Q: What does PBEsol on HSE06 geometries give for a vacancy of O next to interstitial H in ZrSiO4 in I41/amd (charge -2, spin 1/2, about C1 symmetry, nucleus: H with 2 Zr at 1.87 to 2.02 Å, 1 Si at 2.01 Å and 1 O at 2.12 Å, part of the defect, 1.87 Å from the atom with the most spin)?
A: The ¹H isotropic hyperfine coupling constant is -9.79 MHz, the axial component b of the ¹H hyperfine tensor (with A∥ = a + 2b) is -5.46 MHz and the Voronoi atomic spin population ρ is 0.105 electrons.

Q: What does DD-PBE0 on HSE06 geometries give for an Y dopant on a Hf site paired with H in an interstitial position in ordered Hf0.5Zr0.5O2 in Pc, monoclinic (polar orthorhombic phase, Hf and Zr in alternate (001) planes, charge -1, spin 1/2, about C1 symmetry, nucleus: H with 1 O at 1.02 Å, 1 Y at 2.41 Å, 1 Hf at 2.42 Å and 1 Zr at 2.57 Å, part of the defect, 2.57 Å from the atom with the most spin) (remark: this charge is never the stable one)?
A: The ¹H isotropic hyperfine coupling constant is 29.5 MHz, the axial component b of the ¹H hyperfine tensor (with A∥ = a + 2b) is 19.3 MHz and the Voronoi atomic spin population ρ is 0.229 electrons.

Task: estimate the PBEsol on HSE06 geometries result for In on Hf's site next to interstitial H in monoclinic HfO2 in P21/c (charge +1, spin 1/2, about C1 symmetry, nucleus: H with 1 O at 0.97 Å and 1 Hf at 2.40 Å, part of the defect, 2.88 Å from the atom with the most spin).
Answer: ¹H isotropic hyperfine coupling constant -0.46 MHz, axial component b of the ¹H hyperfine tensor (with A∥ = a + 2b) 1.77 MHz and Voronoi atomic spin population ρ 0.000 electrons

Q: What does hybrid DFT (HSE06) give for Ga on As's site next to interstitial H in zinc-blende GaAs in F-43m (charge 0, spin 1/2, about Cs symmetry, nucleus: H with 2 Ga at 1.66 to 1.69 Å, part of the defect, 1.69 Å from the atom with the most spin)?
A: The ¹H isotropic hyperfine coupling constant is -8.57 MHz, the axial component b of the ¹H hyperfine tensor (with A∥ = a + 2b) is 3.91 MHz, the Voronoi atomic spin population ρ is 0.047 electrons, the N_s↑ − N_s↓ in the atom's PAW sphere is -0.002 electrons and the N_p↑ − N_p↓ in the atom's PAW sphere is 0.001 electrons.

Task: estimate the r2SCAN on HSE06 geometries result for La on Zr's site next to interstitial H in monoclinic ZrO2 in P21/c (charge +1, spin 1/2, about C1 symmetry, nucleus: H with 1 O at 0.98 Å, 1 Zr at 2.34 Å and 1 La at 2.86 Å, part of the defect, 3.98 Å from the atom with the most spin) (remark: a lower, rearranged state exists).
Answer: ¹H isotropic hyperfine coupling constant -0.03 MHz, axial component b of the ¹H hyperfine tensor (with A∥ = a + 2b) 0.82 MHz and Voronoi atomic spin population ρ 0.000 electrons

Task: estimate the r2SCAN on HSE06 geometries result for Hf on Al's site next to interstitial H in wurtzite AlN in P63mc (charge +1, spin 1/2, about Cs symmetry, nucleus: H with 2 Al at 2.00 to 2.01 Å, 4 N at 2.04 to 2.29 Å and 1 Hf at 2.08 Å, part of the defect and with the most spin) (remark: this charge is never the stable one).
Answer: ¹H isotropic hyperfine coupling constant 1028 MHz, axial component b of the ¹H hyperfine tensor (with A∥ = a + 2b) 3.91 MHz and Voronoi atomic spin population ρ 0.482 electrons